Calculated properties

Task: estimate the HSE06 result for silicon replacing hafnium (Si_Hf) in ferroelectric orthorhombic HfO2 (charge +1, spin 1/2, about C1 symmetry, nucleus: Hf with 7 O at 2.00 to 2.72 Å, 2.72 Å from the atom with the most spin) (remark: the electron may be partly the host's own; the isotropic part lacks core polarization).
Answer: principal component of A(¹⁷⁷Hf) with the smallest absolute value -4.51 MHz, ¹⁷⁷Hf HFC principal value A_ii (second largest in magnitude) -5.05 MHz and principal component of A(¹⁷⁷Hf) with the largest absolute value -5.21 MHz

Q: What does PBE0-D3(BJ) give for the gas-phase reaction GaMe2Cl + HF → GaMe2F + HCl?
A: The magnitude of the imaginary vibrational frequency at the first-order saddle point is 116 cm⁻¹, the F···H separation in the TS structure for the bond undergoing scission is 1.443 Å, the Ga···Cl separation in the TS structure for the bond undergoing scission is 2.701 Å, the Cl-H distance of the forming bond at the TS is 1.374 Å and the Ga-F distance of the forming bond at the TS is 1.871 Å.

Q: What does RPBE on rescaled rev-vdW-DF2 geometries give for one F atom filling a single Si vacancy in the uppermost plane of the Co/Si-terminated CoSi (100) facet (F relaxes off the site) (remark: the same calculation in rev-vdW-DF2 missed its lab check on pure metals)?
A: The E_segr from a like site at 4.4 Å depth to this site (negative if exothermic) is -3.05 eV.

Q: What does HSE06 on r2SCAN geometries give for an O atom (bonded to 2 Ga and 1 Zn; 2.85 Å from the defect) (the lower in coupling of 2 such) at an O vacancy holding two H (charge 0; as two H on metals; the missing O was bonded to 3 Ga; nearest metals Ga at 1.6 Å, Ga at 2.2 Å, Ga at 3.1 Å, Zn at 3.2 Å and Ga at 3.3 Å) in a-GaZnO (Ga:Zn = 2:1) (remark: such values missed their lab check; a learned potential made the glass)?
A: The ¹⁷O C_Q is 3.28 MHz.

Task: estimate the r2SCAN+rVV10 result for Pt(MeCp)Me3 adsorbed on bare amorphous InGaZnO4 (coverage 0.86 per nm², intact) (remark: one small patch, and a learned potential made the glass).
Answer: adsorbate charge state from Bader charge analysis (net charge, electron gain negative) 0.15 e and adsorption-induced vacuum level shift -1.07 eV

Q: What does transition-state theory on r2SCAN+rVV10 give for the reaction Si-C + NH3 → Si-NH2 + H-C of one molecule with one Si-C bond in amorphous hydrogenated silicon carbonitride (a-SiCN:H) containing 39 at.% hydrogen (Si36N22C28H54 model) (at one 1.89 Å bond picked for a low product, with the attacked Si bonded to 1 H, 1 N and 2 C, and the leaving C to 1 H and 3 Si at angles of 90°, 110° and 146° to the bond) (remark: not checked against measurements; the glass is a bond-switching model; may be several orders of magnitude too high; rough, as the saddle's unstable mode wasn't resolved; no tunnelling or back reaction)?
A: The decadic logarithm of the rate coefficient in s⁻¹ for a molecule in the site neighbouring the bond at 25 °C is -22.6 and the log10 of the number of reactions per bond per second at 25 °C when equilibrated with the gas at 1 bar is -22.6.

Task: estimate the r²SCAN result for an O atom (bonded to 4 In; 3.08 Å from the defect) at an O vacancy holding two H (charge 0; as two H on metals; the missing O was bonded to 4 In; nearest metals In at 2.1 Å, In at 2.2 Å, In at 2.7 Å, In at 3.0 Å and In at 3.5 Å) in a-InZnO (In:Zn = 2:1) (remark: such values missed their lab check; a learned potential made the glass; the structure isn't a minimum in HSE06).
Answer: ¹⁷O C_Q -2.18 MHz and EFG asymmetry parameter η 0.47

Q: What does transition-state theory with Eckart tunneling on r2SCAN-D4//ωB97X-D3(BJ) give for the bimolecular gas-phase exchange CrO2Cl2 + Zn(C2H5)2 → CrO2(C2H5)Cl + Zn(C2H5)Cl (remark: not checked against measurements)?
A: The log10(k_∞/cm³ molecule⁻¹ s⁻¹) at 100 °C is -16.5, the log10(k_∞/cm³ molecule⁻¹ s⁻¹) at 200 °C is -16.3, the log10(k_∞/cm³ molecule⁻¹ s⁻¹) at 300 °C is -16.2 and the log10(k_∞/cm³ molecule⁻¹ s⁻¹) at 400 °C is -16.1.

Q: What does r2SCAN with HSE06 band edges give for sodium replacing cerium (Na_Ce) in ceria (CeO2) (space group Fm-3m) (remark: such peaks were too low in GaN)?
A: The luminescence peak if a centre of charge 0 captures an electron radiatively is 1.39 eV.

Q: What does transition-state theory on r2SCAN+rVV10 give for Ru/Ir(100) (single adatom) (remark: this method missed its lab check on barriers; the prefactor is assumed, and may be tenfold off)?
A: The atomic exchange rate per path, adatom with surface atom, at 25 °C is 0.00026 s⁻¹, the atomic exchange rate per path, adatom with surface atom, at 100 °C is 0.43 s⁻¹, the atomic exchange rate per path, adatom with surface atom, at 250 °C is 2100 s⁻¹ and the atomic exchange rate per path, adatom with surface atom, at 400 °C is 230000 s⁻¹.

Task: estimate the PBEsol result for perovskite BaZrO3 ((110) film at +2% biaxial strain, space group Ibam, pseudocubic axes a ≤ b, single domain at 0 K and fixed strain) (remark: not checked against measurements).
Answer: large-signal ε_r (E ⊥ film plane, ±1 MV/cm) 52.1, out-of-plane induced polarization at 1 MV/cm 4.52 μC/cm2 and ESD (1 MV/cm, field normal to film) 2.25 J/cm³

Q: What does PBE0-D3(BJ) give for gaseous CoHCl?
A: The electric dipole moment is 1.61 D, the highest occupied molecular orbital (HOMO) energy is -8.57 eV, the calculated HOMO/LUMO gap, ΔE_H-L is 4.65 eV, the zero-point vibrational energy is 17.3 kJ/mol, the standard-state entropy at 298 K is 258 J/(mol K) and the ω of the strongest IR band (harmonic) is 1885 cm⁻¹.

Q: What does B2GP-PLYP-D3(BJ)//ωB97X-D3(BJ) give for the gas-phase ion-pair formation e⁻ + IrO2Cl2 → IrOCl2⁺ + O⁻ + e⁻ (remark: not checked against measurements; spin-contaminated)?
A: The thermochemical onset at 0 K is 11.15 eV.

Task: estimate the optB88-vdW on rev-vdW-DF2 geometries result for an ordered monolayer of the alcohol C18H38O (R-OH → RO* + H*, R = octadecyl, H* on a surface anion) on bare m-WO3(001) surface (1.84 molecules per nm², 1 per cell) (remark: this kind of calculation missed its lab check; such changes were mostly too negative; protons moved, so the layer isn't quite the equation's product).
Answer: coating-induced vacuum level shift without band bending -1.19 eV

Q: What does harmonic transition-state theory on optB88-vdW//rev-vdW-DF2 give for the reaction SiI2* → SiI* + I* on Si-terminated PtSi(011) (axes b < a < c) (remark: the same calculation in rev-vdW-DF2 missed its lab check on barriers)?
A: The decadic logarithm of the forward rate coefficient in s⁻¹ at 200 °C is 11.7, the decadic logarithm of the forward rate coefficient in s⁻¹ at 300 °C is 11.9, the decadic logarithm of the forward rate coefficient in s⁻¹ at 400 °C is 11.9, the lg(k_rev/s⁻¹) at 300 °C, site-normalised, unit coverages is 7.8 and the log10 of the reaction probability per incident gas molecule at 300 °C is 0.0.

Task: estimate the r2SCAN+rVV10 result for the reaction P-O + NH3 → P-NH2 + H-O of one molecule with one P-O bond in phosphosilicate glass with one P to eight Si (modelled as Si32P4O74) (at one 1.56 Å bond picked as typical, with the attacked P bonded to 4 O, and the leaving O to 1 P and 1 Si at an angle of 143° to the bond) (remark: this method missed its lab check on reaction energies; the glass is a bond-switching model).
Answer: Gibbs energy of reaction Δ_rG (25 °C, all partial pressures 1 bar) 0.49 eV, Gibbs energy of reaction Δ_rG (400 °C, all partial pressures 1 bar) 1.09 eV and Gibbs energy of reaction Δ_rG (900 °C, all partial pressures 1 bar) 1.84 eV